SrLaPSe (space group R3m), +1.6% biaxial strain in the (0001) plane | revM06 | theoretical E_g (direct) 3.356 eV
Hf3Nb2Sc (space group P-62m) | r2SCAN | density ρ 10.04 g/cm^3 | avg. NN distance r_NN 3.048 Å | a 5.452 Å | length of lattice vector c 4.925 Å | ⟨d_NN⟩ (Nb site, 12-fold coordination) 3.091 Å
Al3CoNiRu (space group P4mm) | rMS-RPBEl | atomic volume 12 Å³/atom
CuHf (space group P4/nmm) | SOGGA | bulk elastic modulus 142 GPa
Ca2H2Se (space group P-3m1) | BEEF-vdW | bulk elastic modulus 41 GPa
InS2Ta (space group P-6m2), uniaxial strain ∥ [0001]: -1.2% | WC | DOS within ~0.2 eV of E_F 0.312 states/eV per atom | average Fermi velocity 4.799 10⁵ m/s | elastic strain energy 1.089 meV per atom | longitudinal stress in uniaxial tension (+) or compression (−) -1.664 GPa
AlH6Ni (space group R-3) | r2SCAN | atomic volume 8 Å³/atom
Ca2SrTi2O7 (space group I4/mmm) | PBEsol (remark: without LO-TO splitting) | highest-frequency Γ mode without LO–TO splitting 702 cm^-1
As2Rb4Zn (space group R-3m) | PBEsol | C13 6.66 GPa | C33 35.79 GPa | C44 4.01 GPa | Poisson's ratio ν_H in the Hill approximation 0.298 | polycrystalline P-wave velocity 2.677 km s⁻¹ | S-wave velocity of the polycrystalline material 1.435 km s⁻¹
Ga2InPSb2 (space group Cm) | HSE06 | theoretical electronic band gap 0.0 eV
Bi2Mg2NaRb (space group P4mm) | SG4 | bulk elastic modulus 16 GPa
CaO4W (space group I41/a), uniaxial strain ∥ [001]: -2% | r2SCAN | theoretical electronic band gap 4.6 eV